Computed values

According to GGA-PBE, HgB2TiO6 in R-3 (biaxially strained by +0.75% in the (0001) plane) has a strain energy per atom of 1.022 meV/atom and an average in-plane normal stress (+ tensile, − compressive) of 2.013 GPa.
According to GGA-PBE, CaCdZnS3 in P3m1 (+1% biaxial strain in the (0001) plane) has a strain energy per atom of 1.084 meV/atom and an average in-plane normal stress (+ tensile, − compressive) of 0.790 GPa.
At the GGA-PBEsol level, Ge2Sb2Te5 in Cm (biaxially strained by +2.4% in the (100) plane) (remark: doubtful) shows a strain energy per atom of 9.770 meV/atom.
At the EAM (force field) level, PtPd4 in R-3m (+1% uniaxial strain along [0001]) shows a strain energy per atom of 0.856 meV/atom and a uniaxial stress σ (positive in tension) of 1.896 GPa.
At the GGA-PBE level, Sn2Ge2SeTe3 in Cm (-1% uniaxial strain along [001]) shows a strain energy per atom of 0.315 meV/atom and a uniaxial stress σ (positive in tension) of -0.304 GPa.
According to rev-vdW-DF2, W2Mo2Se3Te5 in P3m1 (-1.6% biaxial strain in the (0001) plane) has a strain energy per atom of 6.983 meV/atom and an average in-plane normal stress (+ tensile, − compressive) of -2.985 GPa.
According to BLYP, a 2D slab of TiSTe (uniaxial strain of +2% parallel to the shortest primitive vector) has a strain energy per atom of 2.707 meV/atom and a uniaxial stress (tension positive) of 1.053 N/m.
According to GGA-PBE, ordered Si0.5Ge0.25Sn0.25 in Pmm2 (biaxially strained by +3% in the (001) plane) has a strain energy per atom of 15.24 meV/atom and an average in-plane normal stress (+ tensile, − compressive) of 3.131 GPa.
At the LDA level, CdI2-type HfS2 (biaxially strained by -1% in the (0001) plane) shows a strain energy per atom of 2.662 meV/atom and an average in-plane normal stress (+ tensile, − compressive) of -1.857 GPa.
At the GFN1-xTB (tight binding) level, B8N7P in Cm (uniaxial strain ∥ [100]: +1.6%, transverse dimensions constant) shows a strain energy per atom of 4.089 meV/atom and a uniaxial stress σ (positive in tension) of 12.13 GPa.
At the PET-OMat-S (machine-learned potential) level, Au3Pd2Pt2Rh in P2/m (biaxially strained by -1% in the (001) plane) shows a strain energy per atom of 2.644 meV/atom and an average in-plane normal stress (+ tensile, − compressive) of -2.689 GPa.
According to CHGNet 0.3.0 (machine-learned potential), AlGa2N3 in Immm (under uniaxial strain of -1% in the [001] direction) has a strain energy per atom of 0.453 meV/atom and a uniaxial stress σ (positive in tension) of -1.368 GPa.
According to GGA-PBE, a 2D slab of HfSe2 (uniaxial strain of +2.4% in the sheet plane, transverse to the shortest primitive vector, no Poisson relaxation) has a strain energy per atom of 5.217 meV/atom and a uniaxial stress (tension positive) of 1.662 N/m.
According to r²SCAN, 4H-SiC in P63mc (biaxially strained by +4.5% in the (0001) plane) has a strain energy per atom of 73.00 meV/atom and an average in-plane normal stress (+ tensile, − compressive) of 22.90 GPa.
According to MACE-MPA-0 (machine-learned potential), WMoO6 in P4cc (-0.8% biaxial strain in the (001) plane) has a strain energy per atom of 0.879 meV/atom and an average in-plane normal stress (+ tensile, − compressive) of -1.240 GPa.
At the PET-OMat-S (machine-learned potential) level, AgMo in P4/mmm (biaxially strained by -1.2% in the (001) plane) shows a strain energy per atom of 4.630 meV/atom and an average in-plane normal stress (+ tensile, − compressive) of -3.888 GPa.
According to r²SCAN, ordered HgS0.5Se0.5 in P3m1 (uniaxial strain ∥ [0001]: +2%, transverse dimensions constant) has a strain energy per atom of 2.835 meV/atom and a uniaxial stress σ (positive in tension) of 1.651 GPa.
At the CHGNet 0.3.0 (machine-learned potential) level, CoReP in Pnma (shear strain of +3.38% between the [010] and [100] directions) (remark: doubtful: it relaxed to a cell whose proportions differ from the given one's by over 8%) shows a strain energy per atom of 0.063 meV/atom and a τ of 0.022 GPa.
At the GGA-PBEsol level, monteponite (CdO) (under uniaxial strain of +1.6% in the [110] direction) shows a strain energy per atom of 1.261 meV/atom and a uniaxial stress σ (positive in tension) of 1.930 GPa.
At the GFN1-xTB (tight binding) level, Al12Sb3PAs8 in Cm (biaxially strained by +1.5% in the (001) plane) shows a strain energy per atom of 2.816 meV/atom and an average in-plane normal stress (+ tensile, − compressive) of 1.311 GPa.
According to GGA-PBE, Cs6OCl4 in R-3c (biaxially strained by +2% in the (0001) plane) has a strain energy per atom of 1.921 meV/atom and an average in-plane normal stress (+ tensile, − compressive) of 0.373 GPa.
According to PET-MAD-S 1.6 (machine-learned potential), HfZr3C4 in P4/mmm (-1% biaxial strain in the (001) plane) has a strain energy per atom of 4.276 meV/atom and an average in-plane normal stress (+ tensile, − compressive) of -5.378 GPa.
According to PET-OMAD-S (machine-learned potential), Pt3ZrSi3Ge in Pm ((001) biaxial strain, ε∥ = +2%, ε⊥ = 0) has a strain energy per atom of 13.78 meV/atom and an average in-plane normal stress (+ tensile, − compressive) of 6.651 GPa.
At the CHGNet 0.3.0 (machine-learned potential) level, Zr2N2O in P1 (uniaxial strain ∥ [001]: -4.5%, transverse dimensions constant) shows a strain energy per atom of 15.05 meV/atom and a uniaxial stress σ (positive in tension) of -8.473 GPa.